[vdW-DF] CoNi₃Si₈ (#65), -3% [001] uniaxial strain: DOS within ~0.4 eV of E_F = 0.224 states/eV per atom
[DFT-LDA] Ti₄Co₇Ge₆ (#229) (remark: doubtful): DOS within ~0.4 eV of E_F = 0.595 states/eV per atom
[GGA-PBEsol] HfTi7Si8 (Pm), -1.5% biaxial strain in the (001) plane: DOS within ~0.4 eV of E_F = 0.393 states/eV per atom, elastic strain energy = 6.895 meV per atom, mean in-plane stress (negative in compression) = -4.560 GPa
[RPBE] Ta6NbC7 (R-3m), at 9 GPa: DOS within ~0.4 eV of E_F = 0.301 states/eV per atom
[GGA-PBEsol] NbO2 (C2/m), -1.2% biaxial strain in the (100) plane: DOS within ~0.4 eV of E_F = 0.306 states/eV per atom, elastic strain energy = 2.209 meV per atom, mean in-plane stress (negative in compression) = -2.311 GPa
[DFT-LDA] Ti₄V₃N₇ (#12), -1% [100] uniaxial strain: DOS within ~0.4 eV of E_F = 0.481 states/eV per atom, elastic strain energy = 1.093 meV per atom, σ (uniaxial, tension positive) = -4.295 GPa
[r²SCAN] Ta₂NbWS₈ (#10): DOS within ~0.4 eV of E_F = 0.534 states/eV per atom
[r²SCAN] TaNbN₂ (#150): DOS within ~0.4 eV of E_F = 0.102 states/eV per atom
[optB86b-vdW] V₆CN₅ (#10): DOS within ~0.4 eV of E_F = 0.805 states/eV per atom
[GGA-PBEsol] CsW2N6 (Fd-3m), at 7.5 GPa: DOS within ~0.4 eV of E_F = 0.938 states/eV per atom
[DFT-LDA] Hf₃Zr₃SiC₂N₃ (#8), ε_biax = +1.6% in the (001) plane: DOS within ~0.4 eV of E_F = 0.284 states/eV per atom
[r²SCAN] WNbSe₂Te₂ (#156) (remark: doubtful): DOS within ~0.4 eV of E_F = 0.420 states/eV per atom
[GGA-PBE] InGaNAs (#6), ε_biax = +1% in the (001) plane: DOS within ~0.4 eV of E_F = 0.112 states/eV per atom, elastic strain energy = 1.709 meV per atom, mean in-plane stress (negative in compression) = 1.451 GPa
[optB88-vdW] pyrite-type PtSb₂: DOS within ~0.4 eV of E_F = 0.223 states/eV per atom
[SCAN] W₃Mo (#12), R3̄m-ordered: DOS within ~0.4 eV of E_F = 0.479 states/eV per atom
[DFT-LDA] NiS (#225), +1.5% [111] uniaxial strain: DOS within ~0.4 eV of E_F = 0.769 states/eV per atom, largest atomic spin magnetic moment = 0.000 Bohr magnetons; vs observed: unstrained NiS (B8, P63/mmc): ordered moment 1.5 μB (for Ni, 0 K)
[GGA-PBEsol] Cu6FeGeS8 (F-43m): DOS within ~0.4 eV of E_F = 0.510 states/eV per atom, spin polarization ratio near the Fermi energy = 7.29 %, largest atomic spin magnetic moment = 2.490 Bohr magnetons
[GGA-PBE] SnSi₅C₃Ge₃ (#156), -0.5% [0001] uniaxial strain: DOS within ~0.4 eV of E_F = 0.125 states/eV per atom, elastic strain energy = 0.334 meV per atom, σ (uniaxial, tension positive) = -1.247 GPa
[GGA-PBEsol] mu-Nb₆Co₇ (#166), ε_biax = +3% in the (0001) plane: DOS within ~0.4 eV of E_F = 1.234 states/eV per atom, spin polarization ratio near the Fermi energy = -7.47 %, largest atomic spin magnetic moment = 1.137 Bohr magnetons, elastic strain energy = 28.10 meV per atom, mean in-plane stress (negative in compression) = 11.19 GPa
[r²SCAN] RuCoNi₂Si₈ (#10): DOS within ~0.4 eV of E_F = 0.263 states/eV per atom
[TPSS] TiCo₆Ge₆ (#191): DOS within ~0.4 eV of E_F = 0.722 states/eV per atom
[rev-vdW-DF2] TiPt₃Se₈ (#12), ε_biax = -1.2% in the (100) plane: DOS within ~0.4 eV of E_F = 0.347 states/eV per atom, elastic strain energy = 2.538 meV per atom, mean in-plane stress (negative in compression) = -1.602 GPa
[r²SCAN] Pb3Cd3STe5 (Pmmm): DOS within ~0.4 eV of E_F = 0.139 states/eV per atom
[GGA-PBEsol] HfVO₄ (#7), ε_biax = -1.5% in the (010) plane: DOS within ~0.4 eV of E_F = 0.347 states/eV per atom, spin polarization ratio near the Fermi energy = 97.17 %, largest atomic spin magnetic moment = 0.743 Bohr magnetons, elastic strain energy = 4.856 meV per atom, mean in-plane stress (negative in compression) = -5.061 GPa